TlCuO (Pmmm)
functional: MACE-MPA-0 (machine-learned potential)
shear modulus (VRH average): 11.40 GPa
E_Hill: 31.55 GPa
highest zone-center phonon frequency of the computed cell: 725.4 1/cm
Poisson's ratio from the Hill-averaged bulk and shear moduli: 0.384

Mn₂PI (P6̄m2)
functional: PET-OMat-S (machine-learned potential)
remark: not the ground state
shear modulus (VRH average): 14.64 GPa
E_Hill: 34.97 GPa
elastic constant C11: 52.80 GPa
elastic constant C12: 3.97 GPa
elastic constant C13: -6.08 GPa
elastic constant C33: 84.39 GPa

Sc2In2GaN5 (R3m)
functional: MACE-MPA-0 (machine-learned potential)
shear modulus (VRH average): 94.16 GPa
E_Hill: 239.4 GPa
elastic constant C11: 323.9 GPa
elastic constant C12: 123.8 GPa
elastic constant C13: 84.65 GPa
elastic constant C33: 336.8 GPa

RhIr₂NbO₈ (Imm2)
functional: MACE-MPA-0 (machine-learned potential)
shear modulus (VRH average): 60.88 GPa
E_Hill: 168.0 GPa
Poisson's ratio from the Hill-averaged bulk and shear moduli: 0.380
longitudinal acoustic velocity (polycrystalline average): 6.047 km s⁻¹
S-wave velocity of the polycrystalline material: 2.663 km s⁻¹
Debye temperature ΘD from the average sound velocity: 397.5 K

Ba₂CuTeO₆ (I4/mmm)
functional: SevenNet-0 (machine-learned potential)
shear modulus (VRH average): 46.36 GPa
E_Hill: 119.9 GPa
Poisson's ratio from the Hill-averaged bulk and shear moduli: 0.293
longitudinal acoustic velocity (polycrystalline average): 4.920 km s⁻¹
S-wave velocity of the polycrystalline material: 2.661 km s⁻¹
Debye temperature ΘD from the average sound velocity: 364.7 K

SiGe (P3̄m1)
functional: PBE
shear modulus (VRH average): 53.65 GPa
E_Hill: 129.5 GPa
elastic constant C11: 153.4 GPa
elastic constant C12: 40.28 GPa
elastic constant C13: 24.97 GPa
elastic constant C33: 175.3 GPa

YScN2 (Cm)
functional: PET-MAD-S 1.6 (machine-learned potential)
shear modulus (VRH average): 132.4 GPa
E_Hill: 311.8 GPa
highest zone-center phonon frequency of the computed cell: 621.8 1/cm
E − E(C2/m ordering): -10.62 meV atom⁻¹
Poisson's ratio from the Hill-averaged bulk and shear moduli: 0.177
longitudinal acoustic velocity (polycrystalline average): 8.088 km s⁻¹

In4Al2P5As (Pmm2)
functional: PET-MAD-S 1.6 (machine-learned potential)
shear modulus (VRH average): 34.38 GPa
E_Hill: 88.19 GPa
Poisson's ratio from the Hill-averaged bulk and shear moduli: 0.283
Vickers hardness predicted by an empirical model: 5.191 GPa
longitudinal acoustic velocity (polycrystalline average): 5.178 km s⁻¹
S-wave velocity of the polycrystalline material: 2.849 km s⁻¹

CsSbP₂ (Fd3̄m)
functional: SevenNet-l3i5 (machine-learned potential)
shear modulus (VRH average): 25.09 GPa
E_Hill: 70.87 GPa
elastic constant C11: 154.3 GPa
elastic constant C12: 124.5 GPa
elastic constant C44: 35.57 GPa

2H-AlP
functional: LDA
shear modulus (VRH average): 47.70 GPa
E_Hill: 121.3 GPa
elastic constant C11: 158.8 GPa
elastic constant C12: 60.33 GPa
elastic constant C13: 44.40 GPa

PdCo3 (Pmmm)
functional: PET-OMat-S (machine-learned potential)
shear modulus (VRH average): 83.09 GPa
E_Hill: 214.0 GPa
Poisson's ratio from the Hill-averaged bulk and shear moduli: 0.288
longitudinal acoustic velocity (polycrystalline average): 5.362 km s⁻¹
S-wave velocity of the polycrystalline material: 2.927 km s⁻¹
Debye temperature ΘD from the average sound velocity: 423.1 K

TiNb₂N₃ (P4/mmm)
functional: PET-OMat-S (machine-learned potential)
shear modulus (VRH average): 102.1 GPa
E_Hill: 272.6 GPa
elastic constant C11: 421.1 GPa
elastic constant C12: 273.1 GPa
elastic constant C13: 140.4 GPa
elastic constant C33: 523.0 GPa

diamond-cubic Ge
functional: LDA
shear modulus (VRH average): 55.19 GPa
E_Hill: 132.2 GPa
elastic constant C11: 127.8 GPa
elastic constant C12: 45.31 GPa
elastic constant C44: 67.10 GPa
observed: shear modulus 54.5 GPa (isotropic aggregate from single-crystal elastic constants), Young's modulus 131.1 GPa (298 K), C11 129 GPa (cubic, single crystal, 298 K), C12 48.3 GPa (single crystal, 298 K), C44 67.3 GPa (single crystal, 298 K)

wurtzite GaP
functional: PET-MAD-S 1.6 (machine-learned potential)
shear modulus (VRH average): 50.42 GPa
E_Hill: 124.9 GPa
elastic constant C11: 152.9 GPa
elastic constant C12: 51.06 GPa
elastic constant C13: 32.46 GPa
elastic constant C33: 179.2 GPa
observed: GaP (F-43m): shear modulus 56.5 GPa, Young's modulus 142 GPa

Cd₄HgSe₅ (Imm2)
functional: PET-OMat-S (machine-learned potential)
shear modulus (VRH average): 14.65 GPa
E_Hill: 39.51 GPa

spinel MgCo₂O₄, initial structure: I41/amd
functional: MACE-MPA-0 (machine-learned potential)
shear modulus (VRH average): 62.00 GPa
E_Hill: 163.4 GPa
total energy with respect to the Pmmn structure: -34.79 meV atom⁻¹
Poisson's ratio from the Hill-averaged bulk and shear moduli: 0.318
longitudinal acoustic velocity (polycrystalline average): 6.893 km s⁻¹
S-wave velocity of the polycrystalline material: 3.560 km s⁻¹

cubic SrSnO₃ (Pm3̄m)
functional: LDA
shear modulus (VRH average): 101.3 GPa
E_Hill: 254.4 GPa
elastic constant C11: 335.8 GPa
elastic constant C12: 92.37 GPa
elastic constant C44: 89.62 GPa

TaN (I4₁md)
functional: PBEsol
shear modulus (VRH average): 270.2 GPa
E_Hill: 649.5 GPa
elastic constant C11: 778.5 GPa
elastic constant C12: 174.3 GPa
elastic constant C13: 164.7 GPa
observed: TaN (hcp): Young's modulus 575.6 GPa

Ge2SnN4 (Cc)
functional: PET-OMat-S (machine-learned potential)
shear modulus (VRH average): 72.78 GPa
E_Hill: 187.2 GPa
Poisson's ratio from the Hill-averaged bulk and shear moduli: 0.286
Vickers hardness predicted by an empirical model: 10.99 GPa
longitudinal acoustic velocity (polycrystalline average): 6.428 km s⁻¹
S-wave velocity of the polycrystalline material: 3.520 km s⁻¹

In₂AlAs₃ (P3m1)
functional: PBE
shear modulus (VRH average): 28.70 GPa
E_Hill: 72.99 GPa
elastic constant C11: 96.46 GPa
elastic constant C12: 34.69 GPa
elastic constant C13: 28.07 GPa
elastic constant C33: 105.0 GPa

Hf₃Ge₃N₈ (P6̄)
functional: PET-OMAD-S+D3(BJ) (machine-learned potential)
shear modulus (VRH average): 34.45 GPa
E_Hill: 95.04 GPa
elastic constant C11: 163.1 GPa
elastic constant C12: 121.5 GPa
elastic constant C13: 84.45 GPa
elastic constant C33: 287.9 GPa

HfLiGa (P6̄m2)
functional: PET-OMAD-S (machine-learned potential)
shear modulus (VRH average): 50.10 GPa
E_Hill: 125.0 GPa
elastic constant C11: 155.5 GPa
elastic constant C12: 23.01 GPa
elastic constant C13: 64.32 GPa
elastic constant C33: 131.2 GPa

open-framework Si (Si24) (Cmcm)
functional: SCC-DFTB (tight binding)
shear modulus (VRH average): 49.57 GPa
E_Hill: 124.5 GPa
total energy with respect to the Ia3̄ structure: -73.62 meV atom⁻¹
Poisson's ratio from the Hill-averaged bulk and shear moduli: 0.256
Vickers hardness predicted by an empirical model: 7.485 GPa
observed: Si (Fd-3m): shear modulus 64.1 GPa; Si (cubic, Fd-3m): Poisson's ratio 0.28, Knoop hardness 1150 kgf/mm² (298 K); Si (phase not stated): Young's modulus 160 GPa (polycrystal, microscale structure)

AgCo₃ (Pm3̄m), fixed RhCo₃ cell
functional: MACE-MPA-0 (machine-learned potential)
shear modulus (VRH average): 89.62 GPa
E_Hill: 236.4 GPa
elastic constant C11: 284.9 GPa
elastic constant C12: 184.4 GPa
elastic constant C44: 131.9 GPa
Poisson's ratio from the Hill-averaged bulk and shear moduli: 0.319